Computed values

Compound & System & Method & Remark & Mean energy of the Sc d level in the conduction band (above the valence band edge) [eV] & Bottom of the Sc d level in the conduction band (above the valence band edge) [eV] & Top of the Sc d level in the conduction band (above the valence band edge) [eV] & Filling of the Sc d level in the conduction band [%] & Share on Sc of the Sc d level in the conduction band [%] \\
\hline
crystalline InGaZnO4 (R3m) at a substitutional Sc doping level of 1.4×10²¹/cm³ (In-site fraction 11.1%) & ordered uncharged dopants in a crystal with separate gallium and zinc layers, r2SCAN-optimized lattice of the undoped material, spin-orbit effects ignored & TASK on r2SCAN geometries & not checked against measurements & 5.56 & 5.23 & 6.02 & 0.0 & 71 \\